At the TASK on r2SCAN geometries level, the 3C polytype of SiC (F-43m) with oxygen substituting for 6.25% of the silicon at a dopant density of 3.0×10²¹ cm⁻³ (periodic array of neutral dopants, at the undoped r2SCAN lattice, site symmetry mm2, no spin-orbit coupling) (remark: not checked against measurements) shows a calculated mean energy of the second-lowest majority-spin impurity band in the gap (above the valence band edge) of 0.59 eV, a calculated bottom of the second-lowest majority-spin impurity band in the gap (above the valence band edge) of 0.43 eV, a calculated top of the second-lowest majority-spin impurity band in the gap (above the valence band edge) of 0.80 eV, a filling of the second-lowest majority-spin impurity band in the gap of 100 %, a share on O of the second-lowest majority-spin impurity band in the gap of 22 % and a share on O's neighbors of the second-lowest majority-spin impurity band in the gap of 44 %.
According to LAK on r2SCAN geometries, C-substituted InAlP2 (P-4m2, 12.5% of the In sublattice, dopant concentration 1.4×10²¹ cm⁻³) (ordered alloy, periodic array of neutral dopants, at the undoped r2SCAN lattice, site symmetry m, no spin-orbit coupling) (remark: not checked against measurements; another form is close in energy, and other methods may prefer it) has a calculated mean energy of the second-lowest majority-spin impurity band in the gap (above the valence band edge) of 2.01 eV, a calculated bottom of the second-lowest majority-spin impurity band in the gap (above the valence band edge) of 1.60 eV, a calculated top of the second-lowest majority-spin impurity band in the gap (above the valence band edge) of 2.24 eV, a filling of the second-lowest majority-spin impurity band in the gap of 0.0 %, a share on C of the second-lowest majority-spin impurity band in the gap of 13 % and a share on C's neighbors of the second-lowest majority-spin impurity band in the gap of 31 %.